First-principles data

At the r2SCAN+rVV10, averaged at 300 K level, orthorhombic barium hafnium sulfide (Pnma) shows an average effective mass of holes of 1.45 m0.
At the PBEsol level, RhCdSb (F-43m) shows a density of 9.13 g/cm³ and a total DOS at the Fermi energy of 0.62 per eV per atom.
According to optB86b-vdW, rhombohedral ordered PtTe$_{0.5}$Se$_{0.5}$ (R3m) has a total magnetic moment per atom of 0.00 μB per atom.
According to r2SCAN, tetragonal NaLi$_2$Pd$_4$H (I4mm) has a ΔE$_f$ of -0.24 eV/atom.
At the r2SCAN level, tetragonal CaAl$_4$ (I4/mmm) shows a width of the energy window where the principal components of Re ε differ in sign of 0.16 eV, a C* of 7, a L* value of 82, an a* (redness/greenness) of 2, a b* value of -7 and a smallest eigenvalue of the plasma frequency tensor of 2.94 eV.
According to r2SCAN, Sr(HF2)F (P4/nmm) has a cell volume per atom of 13.7 Å^3/atom.
At the r2SCAN level, NiGeSe (P21/c) shows a ΔE$_f$ of -0.33 eV/atom.
At the r2SCAN level, hexagonal ScAuGe (P6$_3$mc) shows a width of the energy window where the principal components of Re ε differ in sign of 0.00 eV, a C* of 3, a L* value of 78, an a* (redness/greenness) of -1, a b* value of -3 and a flat-surface absorptance averaged over the solar spectrum of 49 %.
At the r2SCAN level, rhombohedral PaP$_2$S$_6$ (R-3) (remark: the magnetic order is undecided) shows a total magnetic moment per atom of 0.11 μB per atom.
At the the Wannier-Mott model (on r2SCAN's masses and permittivity) level, Cd(OH)Br (R3m) (remark: by the Wannier-Mott model) shows a computed exciton binding energy E$_b$ accounted for in the optical band gap of 0.19 eV.
According to HSE06, rhombohedral RbInO$_2$ (R-3m) has a computed direct gap E$_g$^dir of 3.82 eV, a density of 6.23 g/cm³ and a decomposition energy ΔE$_d$ (compound minus competing phases) of -27 meV atom⁻¹.
According to r2SCAN, hexagonal ZrCuSi (P6$_3$/mmc) has a cell volume per atom of 15.8 Å^3/atom.
According to r2SCAN+rVV10, orthorhombic LiSrSb (Pnma) has an effective mass of electrons of 0.43 m0.
According to HSE06, BePo (P63mc) has a cell volume per atom of 24.9 Å^3/atom.
At the HSE06 level, triclinic Li$_5$Ca$_9$(BO$_3$)$_7$F$_2$ (P1) shows a computed direct gap E$_g$^dir of 6.02 eV.
At the Boltzmann equation in PET-MAD, on a structure that the potential relaxed and DFT didn't level, orthorhombic TiPN$_3$ (Amm2) (temperature: 300) shows a coherence fraction κ$_C$/κ$_L$ at 300 K (MLIP, BTE) of 1 %, a proportion of heat-carrying phonon scattering due to 4-phonon interactions at 300 K (Peierls-Boltzmann equation, machine-learning force field) of 8 % and a MFP below which phonons contribute 50% of κ$_{lat}$ at 300 K (ML potential, BTE) of 24.3 nm.
At the r2SCAN level, trigonal NaZnGaN$_2$ (P3m1) shows a cell volume per atom of 12.3 Å^3/atom.
According to r2SCAN, hexagonal HfWC$_2$ (P6$_3$/mmc) has a cell volume per atom of 11.2 Å^3/atom.
According to a calculation of effective masses (r2SCAN on HSE06's structure, without spin-orbit coupling), tetragonal beryllium sulphide (P4$_2$/mnm) has a lowest hole effective mass in any crystal direction of 0.59 m0, a m$_h$* along the heaviest direction of 1.50 m0, an energy separation to the next band at the valence band maximum of 0.19 eV, a smallest r2SCAN-calculated vertical energy difference between the electron band and the next band near the CB edge of 2.26 eV and a smallest separation ΔE$_{min}$ to the next band for near-edge hole states of 0.00 eV.
According to the learned potential PET-MAD, at its own relaxed structure and not DFT's, Ti2TaAu (P4/mmm) has a volume V after geometry optimisation with a machine-learned force field of 16.94 Å^3/atom, a MLFF-predicted E$_{form}$ after MLFF relaxation of -0.256 eV/atom and a MLIP energy above competing phases (MLIP-relaxed structures) of 52 meV atom⁻¹.
According to r2SCAN+rVV10, orthorhombic K$_2$VO$_2$F$_3$ (Pnma) has a ΔE$_f$ of -2.96 eV/atom.
According to r2SCAN, orthorhombic calcium azide (Fddd) has a static ε$_r$ of 7.1.
At the r2SCAN+rVV10 level, orthorhombic Ca$_2$NbN$_3$ (Cmc2$_1$) shows a computed direct gap E$_g$^dir of 1.37 eV.
At the r2SCAN level, Na2PdH2 (I4/mmm) shows a smallest principal plasma frequency of 0.55 eV, a maximum plasma frequency over all directions of 2.03 eV, an RMS Fermi velocity v$_F$,rms of 4.68 10⁵ m/s, a ρλ product of 85.5 10⁻¹⁶ Ω m², a ρλ along the best axis of 59.7 10⁻¹⁶ Ω m² and a resistivity scaling figure of merit ρ$_0$ × λ (worst axis) of 635.9 10⁻¹⁶ Ω m².